Calculations on thermal atomic layer deposition of Ni2Si on the Ni-terminated (100) surface of δ-Ni2Si (lattice parameters b < a < c) by sequential exposure to Ni(CH2CHCH2)2 and SiH3Cl (doses: 10 Pa for 2 s then 100 Pa for 10 s, with 5 s purges) with a mean-field microkinetic model on rev-vdW-DF2 (worse than guessing on published processes) (remark: this model missed its lab check; growth from the precursor alone may be false; the precursor already loosens a ligand as it lands; the model has no sink for the precursor's carbon, so any that stays limits growth; saturation is unsure, as dense layers rebuild the surface; unlimited, CVD-like growth from an endless supply of gas, off the film's composition, with solid C favoured; the amount may depend on the film's assumed reach) yield a net growth per cycle (GPC) of Ni at 300 °C of 670 atoms/nm² and a net growth per cycle (GPC) of Si at 300 °C of 1300 atoms/nm².
With a mean-field microkinetic model on r2SCAN+rVV10//rev-vdW-DF2 (worse than guessing on published processes), we obtain for a thermal ALD recipe for NiSi2 that doses Ni(Me-amd)2 and then SiH3Cl onto the Si-terminated NiSi2(111) substrate (doses: 10 Pa for 2 s then 100 Pa for 10 s, with 5 s purges, Me-amd: N,N'-dimethylacetamidinate) (remark: this model missed its lab check; growth from the precursor alone may be false; the precursor already loosens a ligand as it lands; the model has no sink for the precursor's carbon, so any that stays limits growth; saturation is unsure, as dense layers rebuild the surface; no growth of NiSi2, with solid C favoured; that may be false, as this functional puts deposition too far uphill; not yet steady) a net growth per cycle (GPC) of Ni at 200 °C of 0.00 atoms/nm² and a net growth per cycle (GPC) of Si at 200 °C of 0.00 atoms/nm².
Calculations on NiSi-on-NiSi(111) thermal ALD (Ni/Si-terminated starting surface, Ni(CH2CHCH2)2 pulse then Si3H8 pulse) (doses: 10 Pa for 2 s then 100 Pa for 10 s, with 5 s purges) with a mean-field microkinetic model on RPBE//rev-vdW-DF2 (worse than guessing on published processes) (remark: this model missed its lab check; growth from the precursor alone may be false; the model has no sink for the precursor's carbon, so any that stays limits growth; no growth of NiSi, with solid C favoured; that may be false, as this functional puts deposition too far uphill) yield a net growth per cycle (GPC) of Ni at 100 °C of 0.00 atoms/nm², a net growth per cycle (GPC) of Si at 100 °C of 0.00 atoms/nm², a net growth per cycle (GPC) of Ni at 300 °C of 0.017 atoms/nm² and a net growth per cycle (GPC) of Si at 300 °C of 0.035 atoms/nm².